| Crystal | Space group | Case | Functional | Remark | Result |
|---|---|---|---|---|---|
| Ir3Co | I4/mmm | - | PET-OMat-S (machine-learned potential) | - | formation energy from the elements 0.00 eV/atom |
| ZrCoSi | No. 129 | Al(Si) defect, 1/8 substitution | SG4 | - | ΔE_sub 1.70 eV |
| Zn7Al | No. 12 | neutral H(i) defect, 32-site supercell, μ_Al at the Al-rich limit | DFT (r2SCAN) | - | defect formation enthalpy ΔHf 0.88 eV |
| ScHf3Al8 | No. 156 | Sn(Al) defect (site 3 of 4), 1/24 substitution | DFT (LDA) | doubtful: it includes the strain energy of another functional's geometry | ΔE_sub 0.78 eV |
| PdPtNi4B2 | Amm2 | - | hybrid DFT (HSE06) | doubtful: it relaxed to a cell whose proportions differ from the given one's by over 8% | cell volume per atom 10.3 Å³/atom |
| PtTeSe4 | No. 2 | free-standing 2D crystal, thickness of 2 layers | TM | doubtful | mh* (harmonic average over directions) 0.654 m_e |
| MgHf4InN2 | No. 187 | neutral Va(N) defect, 32-atom cell, μi = μi(pure element) | MS1 | doubtful: it includes the strain energy of another functional's geometry | defect formation enthalpy ΔHf 4.09 eV |
| (100)-oriented BaMgAgGe2 surface | No. 119 | 9.0 Å thin film | r2SCAN+SOC | - | N(E) within ~0.2 eV of EF 0.406 states/eV per atom |
| CaLa2ThN4 | I4/mmm | (100) surface, 5.1 Å film | HLE16 | - | electron affinity 2.04 eV |
| (10-10)-oriented Hf2TiAl3 surface | No. 194 | 9.2 Å thin film | DFT-PBEsol | - | N(E) within ~0.2 eV of EF 0.989 states/eV per atom |
| Sr5Au2Ga | No. 69 | Hg(Ga) defect, 1/4 substitution | r2SCAN+SOC | doubtful: it includes the strain energy of another functional's geometry | ΔE_sub -0.53 eV |
| HfRhPtAl | I-4m2 | Ta substituting for Hf, 1 in 8 | DFT (r2SCAN) | - | N(E) within ~0.4 eV of EF 0.420 states/eV per atom |
| (11-20)-oriented NaCd4P3 surface | No. 166 | 4.3 Å thin film | DFT-PBEsol | - | ionization energy 3.61 eV |
| Ti4TaRu3Al2 | No. 99 | neutral Va(Al) defect (next to 4 Al, 2 Ru and 8 Ti), 40-atom host supercell | DFT-PBEsol | - | N(E) within ~0.4 eV of EF 0.801 states/eV per atom |
| (110)-oriented GaAlBi2 surface | No. 122 | 4.5 Å thin film | DFT (LDA) | doubtful: it includes the strain energy of another functional's geometry | specific surface energy 0.48 J/m2 |
| zinc metagermanate | No. 62 | Cu(Ge) defect, 1/8 substitution | DFT-PBEsol | - | total spin moment ms of the cell 1 μB; maximum spin magnetic moment on a single atom 0.417 μB |